First-principles data

[HSE06 ΔSCF on r²SCAN+rVV10 geometries] Ge(100)-(2×1), with one H on each dimer atom, F atom (in ClFH; bonded to Cl) of reacted ClF3 (split into ClF (on H) and 2 × F (on Ge)), coverage 0.78 per nm² (remark: not checked against measurements; other products may be lower; less sure, as electrons probably drifted into a level that the hole pulls down): F 1s CLS relative to gas-phase ClF₃ (F bonded to Cl, averaged over 3 atoms) = -6.35 eV
[rev-vdW-DF2//r²SCAN+rVV10] rearranged form of bare monoclinic ZrO2(001), after adsorbing 11.2 HF per nm², reaction HF(g) → HF(surface, split or whole), 1.07 nm² cell (remark: not checked against measurements; a rebuilt layer, which a real surface needn't reach): mean ΔE_rxn from zero up to this coverage = -1.54 eV, mean ΔE_rxn from 8.4 nm⁻² up to this coverage = -1.17 eV
[PW6B95-D3(BJ)//ωB97X-D3(BJ)] the gas-phase protolysis TiH2Br2 + H2 → TiH3Br + HBr (remark: the same calculation in ωB97M-V missed its lab check on transition metals' reaction enthalpies): enthalpy of reaction at 298 K = 200.0 kJ mol⁻¹
[r²SCAN+rVV10] amorphous SrTiO3, reaction Ti-O + NH3 → Ti-NH2 + H-O of one molecule with one Ti-O bond, at one 1.78 Å bond picked as typical, with the attacked Ti bonded to 4 O, and the leaving O to 1 Ti and 3 Sr at angles of 99°, 108° and 133° to the bond, before the molecule comes (remark: a learned potential made the glass): Bader effective charge of the Ti being attacked = 2.15 e, net atomic charge of the leaving O from Bader analysis = -1.27 e
[r²SCAN+rVV10] rutile cell of 16 TiO₂ formula units in which 1 In and 1 P occupy Ti sites, lowest-energy configuration found, relaxed to zero stress, space group Cm, parent rutile axes with a ≤ b (remark: not checked against measurements; the cell is polar, so this may be a frozen ferroelectric's response; undoped rutile TiO2 comes out much too soft; includes local shifts around the defects): P_ion (formal charges) = 12.7 μC/cm2
[DFT-HSE06] an As vacancy near the interface of HfO2 on GaAs(110), 0.9 Å into the GaAs from interface 1, the upper (110) face of GaAs against HfO2, at a site bonded to 3 Ga + 1 Hf (remark: one site in one model; shallow levels aren't counted; includes a wider rearrangement of the stack; the defect moves or rebonds away from this site): lowest-energy charge state with the Fermi level at the GaAs valence band edge = 1 e, stable charge state for the Fermi level at the GaAs conduction band minimum = -3 e
[PBEsol on rescaled r²SCAN geometries] Ru₂Al₃ (I4/mmm, No. 139), one P atom captured by the Ru monovacancy, 4 Ru and 5 Al around P, with one Al hop giving V_Al + Al_Ru (remark: not checked against measurements): vacancy trapping energy of interstitial phosphorus neglecting zero-point energy (positive when trapping is favorable) = 4.29 eV, zero-point-corrected vacancy binding energy E_bind of interstitial P (ZPE from r2SCAN, positive when binding is favorable) = 4.32 eV
[LC-ωPBE-D3(BJ)/SMD//B3LYP-D4 with no outer waters and a literature proton hydration energy] the aqueous equilibrium [Cr(C6H6O7)(H2O)4]⁺ ⇌ [Cr(C6H5O7)(H2O)3] + H2O + H⁺, ligand, in any protonation state: citrate (remark: the same calculation in ωB97M-V/SMD missed its lab check; the method's mean absolute error on like measurements is 4.1 log units): pKa value at 25 °C = -4.9
[optB88-vdW on rev-vdW-DF2 geometries] bare Ni(111), ordered monolayer of the carboxylic acid C12H24O3 (R-COOH → RCOO* + ½ H2, R = 11-hydroxyundecyl), 4.81 molecules per nm², 1 per cell (remark: not checked against measurements): ΔE_rxn per molecule (vs uncoated surface + gas, negative if favourable) = -2.32 eV
[r²SCAN ΔSCF] amorphous indium-zinc oxide (2:1 In:Zn), In atom (with a share of the trapped electrons; neighbours O at 2.14, 2.15 and 2.22 Å; nearest metal Zn at 2.69 Å; 3.23 Å from the defect) at an O vacancy holding one H (charge -1; as H on metal; the missing O was bonded to 2 In and 2 Zn; nearest metals Zn at 2.1 Å, Zn at 2.2 Å, In at 2.5 Å, In at 2.5 Å and In at 3.2 Å) (remark: not checked against measurements; a learned potential made the glass; the structure isn't a minimum in HSE06; it may ionize in a larger cell; metals trap two of the electrons, and in HSE06 such forms are almost never as stable as charge +1; includes a lasting rearrangement of the glass; without the cell's charged background, about 0.2 eV higher per unit of positive charge): In 3d core-level binding energy shift relative to the In average in the defect-free film = -0.17 eV
[DFT-r2SCAN] amorphous In-Ga-Zn oxide (In:Ga:Zn = 3:1:2), Ga atom (bonded to 4 O; 2.53 Å from the defect) at an O vacancy with one H 4.4 Å away (charge -1; as H on metal; the missing O was bonded to 3 In; the metals nearest to the vacant site are In at 1.5 Å, In at 2.2 Å, Ga at 2.5 Å, In at 2.7 Å and In at 3.5 Å) (remark: such values missed their lab check; a learned potential made the glass; it may ionize in a larger cell; metals trap two of the electrons, and in HSE06 such forms are almost never as stable as charge +1; includes a lasting rearrangement of the glass): ⁷¹Ga quadrupole coupling C_Q (eQV_zz/h) = 27.8 MHz, electric field gradient asymmetry parameter = 0.61
[rev-vdW-DF2//r²SCAN+rVV10] hydrogen-passivated Si₀.₅Ge₀.₅(100)-2×1 surface with a single H bonded to every dimer atom, etch step (*Ge)(*Si)(*SiH)Ge(OH) + H2O(g) → (*Ge)(*Si)Ge(OH)2 + *SiH2 (H2O breaking the Ge-Si dimer bond), reacting Ge with initial Ge–O 1.81 Å, Ge–Si 2.40 and 2.48 Å and Ge–Ge 2.45 Å, 2.48 Å bond cleaved, 1.22 nm² supercell (remark: not checked against measurements; one random arrangement of the alloy): energy change on adsorption of the intact reactant (negative if bound) = -0.46 eV, product energy relative to the separated reactants = -0.31 eV
[DFT-r2SCAN] amorphous indium-gallium oxide (1:5 In:Ga), O atom (bonded to 1 In and 2 Ga; 3.10 Å from the defect) at interstitial H (charge -1; as a hydroxyl; nearest metals Ga at 2.2 Å, Ga at 2.4 Å, In at 2.7 Å, In at 3.0 Å and Ga at 3.2 Å) (remark: not checked against measurements; a learned potential made the glass; metals trap two of the electrons, and in HSE06 such forms are almost never as stable as charge +1; includes a lasting rearrangement of the glass; without the cell's charged background, about 0.2 eV higher per unit of positive charge; with the core hole its sign may differ): initial-state O 1s binding energy relative to the average for oxygen in the defect-free film = 0.71 eV, defect-induced initial-state shift in the O 1s binding energy of the same atom = 0.16 eV
[transition-state theory on RPBE//r²SCAN+rVV10] hydroxylated m-HfO₂(-111) (2.3 terminal OH nm⁻², 2.3 bridging OH nm⁻²), reaction O-AlMe(OiPr)* + H2O → O-Al(OH)(OiPr)* + CH4 (co-reactant's ligand exchange; following O-H* + AlMe2(OiPr) → O-AlMe(OiPr)* + CH4; the grafted Al is bonded to one O and one OH of the surface), 1.31 nm² simulation cell (remark: r2SCAN+rVV10 missed its lab check on barriers; a higher saddle may lie on the way; the barrier may be largely the molecule's release from another site): log₁₀ of the rate of crossing the barrier from the gas, per free site, in s⁻¹, at p = 1 Torr and T = 300 °C = -8.9, log₁₀ of the rate of crossing the barrier from the gas, per free site, in s⁻¹, at p = 1 Torr and T = 400 °C = -7.3, log10(k/s⁻¹) from the adsorbed state at 100 °C = -11.3, log10(k/s⁻¹) from the adsorbed state at 200 °C = -6.3, log10(k/s⁻¹) from the adsorbed state at 300 °C = -3.0, log10(k/s⁻¹) from the adsorbed state at 400 °C = -0.7
[DFT-r2SCAN] amorphous indium-zinc oxide (1:5 In:Zn), Zn atom (bonded to 4 O; 2.22 Å from the defect) at interstitial H (charge +1; as a hydroxyl; nearest metals Zn at 2.2 Å, Zn at 2.4 Å, Zn at 2.5 Å, Zn at 2.6 Å and Zn at 3.0 Å) (remark: such values missed their lab check; a learned potential made the glass; includes a lasting rearrangement of the glass): ⁶⁷Zn C_Q = -21.8 MHz, electric field gradient asymmetry parameter = 0.80
[PBEsol + non-self-consistent spin-orbit coupling on rescaled r²SCAN geometries] tantalum carbide (Fm-3m, No. 225), freestanding [100]-oriented nanowire, 0.62 nm in diameter,, 12 atoms per unit cell, composition Ta₆C₆: electronic density of states at the Fermi energy, N(EF) = 0.517 states/(eV atom)